First-principles data

- (103)-oriented tetragonal AgCuCdSiTe4 surface in I-4, #82: r2SCAN+rVV10 (remark: may be polar) surface energy 0.50 J m-2
- (041)-oriented orthorhombic La2Pd4Cu3 surface in Cmce, #64: r2SCAN meta-GGA workfunction 3.59 eV
- trigonal ScAl2Ge2 in P-3m1, #164: r2SCAN meta-GGA transport spin polarization (negative if minority spins dominate) 0.00 %, ωp,min over all directions 1.49 eV, ħω_p (largest principal component) 5.42 eV, ρλ product 17.0 10⁻¹⁶ Ω m², ρλ figure of merit along the optimum axis 11.9 10⁻¹⁶ Ω m², ρλ figure of merit along the least favorable axis 111.1 10⁻¹⁶ Ω m²
- RbCuHfSe3 in P21/m: strained cells' levels (r2SCAN, without spin-orbit coupling) electron DP constant 1.5 eV
- monoclinic TiV5C6 in C2/m, #12: r2SCAN with the coupling to phonons Sommerfeld constant γ from r2SCAN 27.52 mJ/(mol K²)
- LaCu2Ga5 in Immm, (103) surface: r2SCAN meta-GGA workfunction 4.01 eV
- hexagonal Co2CuGe2 in P-6m2, #187: OFR2 mean atomic volume 12.9 Å^3/atom
- Ra2Mg(BO3)2 in R-3m: r2SCAN meta-GGA elastic shear modulus 30 GPa, Young modulus 81 GPa
- tetragonal Zr4RhSi in P4/mcc, #124: r2SCAN meta-GGA net spin moment 0.00 μ_B/atom
- (111)-oriented monoclinic Na2CuFeO4 surface in P2/m, #10: r2SCAN+U E_vac − E_VBM 4.64 eV
- trigonal BaSr2O3 in P-3m1, #164: HSE06 hybrid DFT net spin moment 0.00 μ_B/atom
- AcAsO in P2221: r2SCAN meta-GGA elastic shear modulus 28 GPa, Young modulus 73 GPa
- hexagonal RuO3 (ruthenium trioxide) in P6_322, #182: r2SCAN meta-GGA mean atomic volume 10.5 Å^3/atom
- (301)-oriented tetragonal Fe8Ir surface in I4/mmm, #139: r2SCAN meta-GGA workfunction 4.89 eV
- orthorhombic Cs2Te3 in Cmc2_1, #36: HSEsol formation enthalpy -0.86 eV atom⁻¹
- triclinic HfZrO4 (HZO) in P-1, #2, (110) surface: r2SCAN meta-GGA surface energy 1.51 J m-2